Hf$_{3}$Zr$_{3}$CoIn$_{2}$ (space group P$\bar{6}$2m); MS2 (remark: doubtful: it includes the strain energy of another functional's geometry); energy of mixing from Zr6CoIn2 and Hf6CoIn2 in the P-62m structure 30.54 meV/atom